Calculated properties

| formula | space group | case | method | remark | result |
|---|---|---|---|---|---|
| Ti₅ScN₄ | P1̄ | - | DFT (PBEsol) | - | crystal density 4.88 g/cm³; energy relative to competing phases 12 meV atom⁻¹; total density of states (TDOS) at EF 0.42 per eV per atom |
| BiMgCs | P6₃/mmc | - | r2SCAN+rVV10 | - | compression modulus 20 GPa |
| Ba₂₃HgSb₈B₈O₂₄ | P3m1 | - | r2SCAN meta-GGA | - | ΔEf -2.5 eV atom⁻¹ |
| MnCoCa₂Si₂O₁₀ | P1̄ | - | HSE06 hybrid DFT | - | ΔEf -2.4 eV atom⁻¹ |
| Cs₃InO₆ | R32 | (101̄1) surface plane | r2SCAN meta-GGA | - | surface energy γ 0.2 J m⁻² |
| Co₂LiO₄ | Fd3̄m | - | r2SCAN meta-GGA | - | magnetic moment 0.1 μB/atom |
| spinel Fe₂ZnO₄ | - | (100) surface plane | r2SCAN+U | may be polar | surface energy γ 1.5 J m⁻² |
| antiperovskite AlLa₃N | - | - | DFT (PBEsol) | - | ΔEf -0.8 eV atom⁻¹ |
| Tl₂Zr₃C₂ | P6₃/mmc | (0001) surface plane | DFT (PBEsol) | - | E_vac − EF 4.3 eV |
| Ta6Ga2Ge9As | C2 | - | DFT-LDA | - | calculated band gap 0.0 eV |
| LaAsS | Pnma | - | r2SCAN+rVV10 | - | compression modulus 75 GPa |
| Fe2Co | P-3m1 | (11-20) surface | r2SCAN meta-GGA | - | E_vac − EF 4.9 eV |
| GdSi₆₂P | R3m | - | r2SCAN meta-GGA | - | ΔEf 0.0 eV atom⁻¹ |
| NaSn₂O₆H₃ | Cm | - | r2SCAN+rVV10 | - | V/N 11 Å³ per atom |
| GaSi3C3N | Amm2 | (100) surface | r2SCAN meta-GGA | may be polar | surface energy γ 3.0 J m⁻² |
| NiScEr | Pm | (010) surface plane, ISPIN = 1 | r2SCAN meta-GGA | - | surface energy γ 1.3 J m⁻² |